crystal, symmetry, system, method, work function [eV]
Dy3Nd, P63/mmc, (0001)-oriented surface, r2SCAN+rVV10, 3.6
Zr5O2, C2/c, (112) surface, r²SCAN, 3.6
Ti5CuSb3, P63/mcm, (11-22) surface, r2SCAN+rVV10, 4.0
Co3GeNb2, P63/mmc, "(11-22)-oriented surface, NSP calculation", PBEsol, 4.5
CaNi4Sn2, I4/mcm, "(100)-oriented surface, NSP calculation", r²SCAN, 3.1
BaCu2Ga, R-3m, (0001)-oriented surface, r²SCAN, 2.0
MoPbTi2, Fm-3m, (210)-oriented surface, r²SCAN, 3.8
Ni2Sc3, P-1, "(1-20)-oriented surface, NSP calculation", r²SCAN, 3.5
Cu9Au5, C2/m, (010) surface, r²SCAN, 4.7
CaNiGa2, Cmcm, "(010) surface, no spin", r²SCAN, 2.4
SnTe4U, Imm2, (010)-oriented surface, r2SCAN+rVV10, 4.6
Ba2InRuO6, P-3m1, (01-11) surface, r²SCAN, 4.0
Nb3As, P42/n, (110) surface, r²SCAN, 3.4
pyrite cobalt disulfide, -, (110)-oriented surface, r²SCAN, 5.4
AlTa3, Cmcm, (221)-oriented surface, r²SCAN, 4.6
ScHf5N5, C2/m, (101) surface, LDA, 3.0
NbCuSi2, P4/nmm, (102) surface, r²SCAN, 4.5
CuZnS2, I-42d, (110) surface, r²SCAN, 6.0
Ti8O9, C2/m, (11-1) surface, r²SCAN, 3.2
MoTi3V, C2/m, (001)-oriented surface, r²SCAN, 3.4
GaLa3Ni3, Cmcm, "(010)-oriented surface, NSP calculation", r²SCAN, 2.1
N6Sc8Zr, R-3, (2-1-13)-oriented surface, r²SCAN, 3.0
In3Pd, Cmcm, (041)-oriented surface, r²SCAN, 4.3
BW3, Cmcm, (131)-oriented surface, r²SCAN, 4.5
Bi2LaPb2, Cmcm, (010)-oriented surface, r²SCAN, 3.6
In2Li7, P-3m1, (10-11)-oriented surface, r²SCAN, 2.9
Hg3Ho, P63/mmc, (0001)-oriented surface, r²SCAN, 3.9
Mn2Si, I4/mmm, (103) surface, r²SCAN, 4.7
BRh3Sb, P63/mmc, (10-12)-oriented surface, r²SCAN, 4.6
BaCu2Pt3, P6/mmm, (11-21)-oriented surface, r²SCAN, 4.0
La3SiBr3, I4132, (310) surface, r²SCAN, 2.6
Hf2N (dihafnium nitride), Pnnm, (120)-oriented surface, r²SCAN, 3.9